DFT results

formula	space group	case	functional	remark	result
amorphous oxide with a metal composition of In:Ga:Zn = 1:3:2	-	Ga atom (bonded to 5 O at 1.87 to 2.00 Å) (the lower in coupling of 2 such), quenched structure 7, no defects	r2SCAN with semicore states	such values missed their lab check; a learned potential made the glass	⁷¹Ga quadrupole coupling C_Q (eQV_zz/h) -21.9 MHz
an isolated pair of neutral K and Ca atoms	-	lowest electronic state found, positive if the Ca end is positive	scalar-relativistic r2SCAN	-	dipole moment at a separation of 0.2 Å -0.27 D; dipole moment at a separation of 0.25 Å -0.30 D; dipole moment at a separation of 0.3 Å -0.37 D; dipole moment at a separation of 0.35 Å -0.67 D; dipole moment at a separation of 0.4 Å -0.87 D; dipole moment at a separation of 0.45 Å 0.92 D
isolated system of one neutral vanadium atom and one neutral yttrium atom	-	lowest-energy state found, zero impact parameter, as a function of c.m. collision energy	scalar-relativistic LDA	not checked against measurements	closest-approach distance at 1000 eV 0.572 Å; closest-approach distance at 3000 eV 0.3944 Å
monoclinic hafnia	P21/c	hydrogen–carbon complex (H(i)–C(O)), charge +3, at a 3-fold site of O, C1 symmetry, local vibrational mode: the highest of 5, mainly a stretch of C-H	PBEsol at r2SCAN's lattice	-	harmonic wavenumber ν̃ 3032 1/cm
the gas-phase reaction WF6 + Si(OSiH3)3 → WF5 + SiF(OSiH3)3	-	second reactant: a molecular model of an E′ centre, which is a threefold Si with an unpaired electron; surface modeled: silica	PBE0-D3(BJ)//ωB97X-D3(BJ)	not checked against measurements; strong spin-orbit coupling is left out	ΔH_rxn at 298 K -173.7 kJ mol⁻¹
pristine W(100)	-	one impact of a neutral 8 eV He atom, θ = 0° from the surface normal, impact parameters b1 = 1.86 Å and b2 = 1.99 Å (both top-layer W), T_slab = 0 K, depth = 0 at the topmost host atom, negative above	r2SCAN molecular dynamics	one trajectory, not a mean	projectile depth after 0.7 fs -2.97 Å; projectile depth after 4 fs -2.32 Å; projectile depth after 7.4 fs -1.67 Å; projectile depth after 10.9 fs -1.03 Å; projectile depth after 14.7 fs -0.38 Å; projectile depth after 19.3 fs 0.24 Å
CoCl2(10-14)	-	ligand transfer Cl* + Zn(C2H5)2 → C2H5* + ZnCl(C2H5), which hands C2H5 to a top Co atom (originally bonded to 5 Cl), 1.49 nm² cell	r2SCAN+rVV10	-	ZPE(TS) − ZPE(adsorbed state) -0.03 eV; ZPVE correction to the saddle-point energy relative to isolated reactants -0.03 eV; zero-point energy contribution to the adsorption energy prior to reaction 0 eV
bare Mo(110)	-	bis(ethylcyclopentadienyl)ruthenium adsorbed on a full inhibitor layer of acetylacetone (enol) (bound by Hacac → C5H7O2* + ½ H2; 3.3 per nm²), less one molecule per cell,, 1.54 nm² cell	r2SCAN+rVV10	not checked against measurements	molecular E_ads, negative for exothermic adsorption -0.86 eV